Computed values

RPBE ΔSCF on r2SCAN+rVV10 geometries predicts that a surface Ru atom (bonded to H, 6 Al and 4 Ru; level with the adsorbate-free surface's top heavy atom; one of 2 alike) beside reacted SiH3 (split into SiH (on Ru) and 2 × H (on Ru)) on clean (110) surface of RuAl (coverage 1.00 per nm²) (remark: its lab check passed, but had no case like this; other products may be lower) has a ΔEB(Ru 3d5/2) relative to the substrate line of -0.05 eV.